Computed values

Within PBEsol, Ru2Ir9Co (space group P4/mmm) (-0.5% biaxial strain in the (100) plane) (remark: doubtful) is found to have a magnetization M of 0.05 Bohr magnetons per atom.

Within PBEsol, MnAl2 (space group P4/mmm) is found to have a magnetization M of 0.39 Bohr magnetons per atom.

Within r2SCAN, FeCo5Ga2 (space group I4/mmm) (-1% uniaxial strain along [100]) is found to have a magnetization M of 1.32 Bohr magnetons per atom.

Within DD-RSH-CAM, rhombohedral HoOF is found to have a magnetization M of 1.33 Bohr magnetons per atom.

CrTi2HfC2N2 (space group Cm) (ordered Cm structure with 29% unlike-atom pairs) was studied in PBEsol, where its magnetization M equals 0.22 Bohr magnetons per atom.

Within PBEsol, BaMnOsO6 (space group P-31m) is found to have a magnetization M of 0.24 Bohr magnetons per atom.

FeTe (space group P63/mmc) was studied in r2SCAN, where its magnetization M equals 1.40 Bohr magnetons per atom.

Within PBEsol, CoPt2 (space group I4/mmm) is found to have a magnetization M of 0.86 Bohr magnetons per atom.

Within v2-sregTM, MnFePdNi5 (space group Amm2) is found to have a magnetization M of 1.29 Bohr magnetons per atom.

CoAuCu3In (space group P3m1) was studied in HSEsol, where its magnetization M equals 0.32 Bohr magnetons per atom.

Within HSE06+D3(BJ), FeBr4 (space group I-42m) is found to have a magnetization M of 0.80 Bohr magnetons per atom.

Fe3PtPdNi7 (space group Pmmm) was studied in r2SCAN, where its magnetization M equals 1.29 Bohr magnetons per atom.

InMn2Rh3 (space group P4/mmm) (+1.6% [001] uniaxial strain) was studied in LAK, where its magnetization M equals 1.54 Bohr magnetons per atom.

Within PBEsol+SOC, CaMnAs (space group P4/nmm) (pressure: 4.5 GPa) is found to have a magnetization M of 0.69 Bohr magnetons per atom.

Eu2Zn7Al (space group P-4m2) (+2% [110] uniaxial strain) was studied in PBEsol, where its magnetization M equals 1.39 Bohr magnetons per atom.

Rh5PtNi4 (space group P3m1) was studied in HSE06 (remark: doubtful: the cells may be in different spin or electronic states, so their differences needn't come from the stated change), where its magnetization M equals 0.79 Bohr magnetons per atom.

Within r2SCAN, FePd6Sb (space group P4/mmm) (+1.5% biaxial strain in the (001) plane) is found to have a magnetization M of 0.59 Bohr magnetons per atom.

Within LDA, MoAu5 (space group P2/m) is found to have a magnetization M of 0.00 Bohr magnetons per atom.

Within r²SCAN+SOC, KFeF6 (space group R-3) is found to have a magnetization M of 0.37 Bohr magnetons per atom.

Within PBEsol, CsCrTe2 (space group R3m) (+1% (0001) biaxial strain, out-of-plane dimension fixed) is found to have a magnetization M of 0.75 Bohr magnetons per atom.

Fe2Cr3O12 (space group P21/c) was studied in PBEsol (remark: not the ground state), where its magnetization M equals 0.59 Bohr magnetons per atom.

CsRbMnF5 (space group Pmmm) was studied in CAM-B3LYP, where its magnetization M equals 0.50 Bohr magnetons per atom.

TiMoIrO9 (space group P4mm) was studied in r²SCAN+rVV10, where its magnetization M equals 0.03 Bohr magnetons per atom.

Within PBEsol, CrPt5 (space group Pm) (on the lattice of CrAu5) is found to have a magnetization M of 0.00 Bohr magnetons per atom.